Calculated properties

| Crystal | Space group | Theory | Bulk modulus [GPa] |
|---|---|---|---|
| cubic Mg1 N4 Ti3 | Pm$\bar{3}$m | r2SCAN+rVV10 | 274 |
| monoclinic Ir1 Mg1 O4 | P2$_1$/c | PBEsol | 167 |
| Ca5Y3Mn3Ti5O24 | P1 | r2SCAN+U | 174 |
| BaAu2 | P6/mmm | r2SCAN+rVV10 | 55 |